First-principles data

crystal & case & functional & remark & result \\
\hline
amorphous HfO2 with 6.7 OH per nm² & tetrakis(dimethylamido)hafnium adsorbed on a full inhibitor layer of 1,2-ethanedithiol (bound by ethanedithiol + OH* → C2H5S2* + H2O; 3.3 per nm²), 1.19 nm² cell & transition-state theory on r2SCAN+rVV10 & not checked against measurements; one patch of a glass that a learned potential made; with estimated vibrations & Arrhenius activation energy E$_{a}$,des for desorption of the intact molecule, T = 250 °C 0.79 eV; log10 of the desorption prefactor of the molecularly adsorbed species in s⁻¹ at 250 °C 20.5; log10 of the rate constant for non-dissociative desorption in s⁻¹ at 150 °C 11.0; log10 of the rate constant for non-dissociative desorption in s⁻¹ at 250 °C 12.9 \\
bare (110) face of tungsten & reaction MoOF4 → MoOF3* + F* at a full inhibitor layer of butanethiol (bound by BuSH → C4H9S* + ½ H2; 6.1 per nm²), 1.48 nm² surface unit cell & optB88-vdW//r2SCAN+rVV10 & not checked against measurements & reaction energy with the products still adsorbed, referenced to the separated reactants -1.85 eV \\
clean TiN (100) facet & MoO2Cl2 adsorbed on a full inhibitor layer of hexafluoroacetylacetone (enol) (bound by Hhfac → C5HO2F6* + ½ H2; 2.8 per nm²), less one molecule per cell,, 1.78 nm² supercell, gas pressure 10 Pa & transition-state theory on r2SCAN+rVV10 & not checked against measurements; its electronic state is in doubt; with estimated vibrations & log10 θ$_{mol}$,eq (fractional, non-reactive) at 400 °C 0.0 \\